Calculated properties

amorphous Te0.76Se0.19Ge0.05 / r2SCAN+rVV10 (remark: a learned potential made the glass) / isochoric specific heat capacity from harmonic phonons at 100 K: 0.178 kJ/(kg K) / isochoric specific heat capacity from harmonic phonons at 150 K: 0.196 kJ/(kg K) / isochoric specific heat capacity from harmonic phonons at 200 K: 0.204 kJ/(kg K) / isochoric specific heat capacity from harmonic phonons at 250 K: 0.208 kJ/(kg K) / isochoric specific heat capacity from harmonic phonons at 300 K: 0.210 kJ/(kg K) / isochoric specific heat capacity from harmonic phonons at 400 K: 0.213 kJ/(kg K)
amorphous Fe0.58B0.35Co0.07 / DFT-r2SCAN (remark: a learned potential made the glass) / isochoric specific heat capacity from harmonic phonons at 100 K: 0.221 kJ/(kg K) / isochoric specific heat capacity from harmonic phonons at 150 K: 0.335 kJ/(kg K) / isochoric specific heat capacity from harmonic phonons at 200 K: 0.412 kJ/(kg K) / isochoric specific heat capacity from harmonic phonons at 250 K: 0.464 kJ/(kg K) / isochoric specific heat capacity from harmonic phonons at 300 K: 0.500 kJ/(kg K) / isochoric specific heat capacity from harmonic phonons at 400 K: 0.544 kJ/(kg K)
amorphous Al0.55Hf0.35Si0.1O1.72 / r2SCAN+rVV10 (remark: a learned potential made the glass) / isochoric specific heat capacity from harmonic phonons at 500 K: 0.535 kJ/(kg K) / isochoric specific heat capacity from harmonic phonons at 600 K: 0.560 kJ/(kg K)
amorphous Te0.3Ge0.28Se0.22Si0.2 / r2SCAN+rVV10 (remark: a learned potential made the glass) / isochoric specific heat capacity from harmonic phonons at 500 K: 0.297 kJ/(kg K) / isochoric specific heat capacity from harmonic phonons at 600 K: 0.300 kJ/(kg K)
amorphous Fe0.78B0.13Cr0.09 / DFT-r2SCAN (remark: a learned potential made the glass) / isochoric specific heat capacity from harmonic phonons at 100 K: 0.243 kJ/(kg K) / isochoric specific heat capacity from harmonic phonons at 150 K: 0.337 kJ/(kg K) / isochoric specific heat capacity from harmonic phonons at 200 K: 0.390 kJ/(kg K) / isochoric specific heat capacity from harmonic phonons at 250 K: 0.422 kJ/(kg K) / isochoric specific heat capacity from harmonic phonons at 300 K: 0.442 kJ/(kg K) / isochoric specific heat capacity from harmonic phonons at 400 K: 0.465 kJ/(kg K)
amorphous Sb44S56 / r2SCAN+rVV10 (remark: a learned potential made the glass) / isochoric specific heat capacity from harmonic phonons at 500 K: 0.340 kJ/(kg K) / isochoric specific heat capacity from harmonic phonons at 600 K: 0.342 kJ/(kg K)
amorphous Ga50Hf50 oxide / r2SCAN+rVV10 (remark: a learned potential made the glass) / isochoric specific heat capacity from harmonic phonons at 100 K: 0.143 kJ/(kg K) / isochoric specific heat capacity from harmonic phonons at 150 K: 0.212 kJ/(kg K) / isochoric specific heat capacity from harmonic phonons at 200 K: 0.267 kJ/(kg K) / isochoric specific heat capacity from harmonic phonons at 250 K: 0.308 kJ/(kg K) / isochoric specific heat capacity from harmonic phonons at 300 K: 0.339 kJ/(kg K) / isochoric specific heat capacity from harmonic phonons at 400 K: 0.378 kJ/(kg K)
amorphous Si59B41 oxynitride with 52% N / r2SCAN+rVV10 (remark: a learned potential made the glass; the cells have voids) / isochoric specific heat capacity from harmonic phonons at 500 K: 1.05 kJ/(kg K) / isochoric specific heat capacity from harmonic phonons at 600 K: 1.14 kJ/(kg K)
amorphous Se0.94Sb0.06 / r2SCAN+rVV10 (remark: a learned potential made the glass) / isochoric specific heat capacity from harmonic phonons at 500 K: 0.301 kJ/(kg K) / isochoric specific heat capacity from harmonic phonons at 600 K: 0.303 kJ/(kg K)
amorphous Al65P24B11 oxide / r2SCAN+rVV10 (remark: a learned potential made the glass) / isochoric specific heat capacity from harmonic phonons at 500 K: 1.01 kJ/(kg K) / isochoric specific heat capacity from harmonic phonons at 600 K: 1.07 kJ/(kg K)
amorphous Ge0.35S0.33Sb0.32 / r2SCAN+rVV10 (remark: a learned potential made the glass) / isochoric specific heat capacity from harmonic phonons at 100 K: 0.214 kJ/(kg K) / isochoric specific heat capacity from harmonic phonons at 150 K: 0.262 kJ/(kg K) / isochoric specific heat capacity from harmonic phonons at 200 K: 0.288 kJ/(kg K) / isochoric specific heat capacity from harmonic phonons at 250 K: 0.302 kJ/(kg K) / isochoric specific heat capacity from harmonic phonons at 300 K: 0.311 kJ/(kg K) / isochoric specific heat capacity from harmonic phonons at 400 K: 0.320 kJ/(kg K)
amorphous Si69Al31 oxynitride with 40% N / r2SCAN+rVV10 (remark: a learned potential made the glass) / isochoric specific heat capacity from harmonic phonons at 500 K: 0.977 kJ/(kg K) / isochoric specific heat capacity from harmonic phonons at 600 K: 1.04 kJ/(kg K)
amorphous silicon magnesium oxynitride (Si0.68Mg0.32O0.84N0.56) / r2SCAN+rVV10 (remark: a learned potential made the glass) / isochoric specific heat capacity from harmonic phonons at 500 K: 0.997 kJ/(kg K) / isochoric specific heat capacity from harmonic phonons at 600 K: 1.06 kJ/(kg K)
amorphous Al0.82Hf0.18Ox / r2SCAN+rVV10 (remark: a learned potential made the glass) / isochoric specific heat capacity from harmonic phonons at 100 K: 0.166 kJ/(kg K) / isochoric specific heat capacity from harmonic phonons at 150 K: 0.284 kJ/(kg K) / isochoric specific heat capacity from harmonic phonons at 200 K: 0.387 kJ/(kg K) / isochoric specific heat capacity from harmonic phonons at 250 K: 0.472 kJ/(kg K) / isochoric specific heat capacity from harmonic phonons at 300 K: 0.539 kJ/(kg K) / isochoric specific heat capacity from harmonic phonons at 400 K: 0.629 kJ/(kg K)
amorphous Sb0.38Se0.33Ge0.29 / r2SCAN+rVV10 (remark: a learned potential made the glass) / isochoric specific heat capacity from harmonic phonons at 500 K: 0.263 kJ/(kg K) / isochoric specific heat capacity from harmonic phonons at 600 K: 0.264 kJ/(kg K)
amorphous Se0.42Ge0.34Ga0.24 / r2SCAN+rVV10 (remark: a learned potential made the glass) / isochoric specific heat capacity from harmonic phonons at 500 K: 0.328 kJ/(kg K) / isochoric specific heat capacity from harmonic phonons at 600 K: 0.330 kJ/(kg K)